Ga located at the Σ5 (001) twist grain boundary of bcc Mo, one solute atom per 0.99 nm² by PBEsol (remark: only its sign in r2SCAN was checked against measurements) -> ΔW_sep per solute atom (Rice-Wang), as-cleaved solute site, negative for embrittlement -1.04 eV
Sn at the Σ5 (210)[001] symmetric tilt grain boundary in bcc W, one solute atom per 0.90 nm² by r²SCAN (remark: only its sign was checked against measurements) -> ΔW_sep per solute atom (Rice-Wang), as-cleaved solute site, negative for embrittlement -1.72 eV, work of separation with solute minus that without, per area (solute not moved to another surface site after cleavage) -0.31 J/m2
Cu (fcc) sigma-3 (111)[1-10] symmetric tilt grain boundary containing Br, one solute atom per 0.66 nm² by PBEsol (remark: only its sign in r2SCAN was checked against measurements) -> Rice-Wang embrittlement energy per solute atom, signed negative for embrittlers and positive for cohesion enhancers, solute at its lowest-energy site on either fracture surface -3.84 eV
titanium at the coincidence-lattice interface of iridium (111) with the nitrogen-terminated (0001) face of WC-type TaN, one solute atom per 1.02 nm², matched at 16:13 surface cells, rotated by 13.9°, TaN strained by 2.7% and 2.7% by RPBE (remark: the same calculation in r2SCAN missed its lab check; an idealized interface, with no sites tried inside the TaN; the fracture surfaces are metastable) -> effect of solute on work of separation, per solute atom, Rice-Wang (positive = cohesion-enhancing, negative = embrittling), TaN-side fracture surface carrying the solute 0.12 eV
Mg substituting for Ir at the Σ5 (310)[001] symmetric tilt grain boundary in IrAl with the CsCl structure, one solute atom per 0.85 nm² by RPBE (remark: not checked against measurements) -> ΔW_sep per solute atom (Rice-Wang), as-cleaved solute site, negative for embrittlement -1.20 eV
Sn-doped Σ7 (321)[-111] symmetric tilt grain boundary in fcc Ir, one solute atom per 0.83 nm² by RPBE (remark: only its sign in r2SCAN was checked against measurements) -> Rice-Wang embrittlement energy per solute atom, signed negative for embrittlers and positive for cohesion enhancers, solute at its lowest-energy site on either fracture surface -2.28 eV
Ge at the (11-21)[1-100] symmetric tilt grain boundary in hcp Ru, one solute atom per 0.84 nm² by RPBE (remark: only its sign in r2SCAN was checked against measurements) -> ΔW_sep per solute atom (Rice-Wang), as-cleaved solute site, negative for embrittlement -1.68 eV
Al substituting for Si at the coincidence interface of tetragonal MoSi2(110) with N-terminated TiN(111), one solute atom per 0.71 nm², matched at 4:9 surface cells, rotated by 0.1°, TiN strained by 0.9% and 0.6% by r²SCAN (remark: this method missed its lab check; an idealized interface, with no sites tried inside the TiN; the fracture surfaces are metastable) -> effect of solute on work of separation, per solute atom, Rice-Wang (positive = cohesion-enhancing, negative = embrittling), TiN-side fracture surface carrying the solute -0.16 eV, change in Griffith work of interfacial separation due to the solute, per unit area, solute on the TiN free surface after cleavage -0.04 J/m2